crystal & system & method & remark & core-level Al 2p3/2 binding-energy shift (relative to the substrate's own line) [eV] \\
\hline
hydroxyl-terminated α-Al2O3(0001) at a bridging OH coverage of 15.3 nm⁻² & Al atom (in C2H6AlO; bonded to O and C, and to 2 O of the surface) of the adsorbed product of the step O-AlMe2* + H2O2 → O-AlMe(OMe)* + H2O (earlier: AlMe3 monomer binds at O-H and loses Me as CH4), θ = 0.73 nm⁻² & PBEsol ΔSCF on r2SCAN+rVV10 geometries & its lab check passed, but had no case like this; the product may have lower forms & 0.09 \\